DFT results

Calculations on Hf₂Ni₄ZnAl (P3̄m1, no. 164) with r2SCAN-L yield an energy of formation of -0.54 eV per atom. Calculations on Bi₈Se₃ (R3̄m, no. 166) with rev-vdW-DF2 yield an energy of formation of -0.17 eV per atom. With hybrid DFT (HSE06), we obtain for Ir₈Li₃ZnGe₄ (I4/mmm, no. 139) an energy of formation of -0.37 eV per atom. With DFT (PBEsol), we obtain for M'-LuTaO4 (P2/c) an energy of formation of -3.32 eV per atom.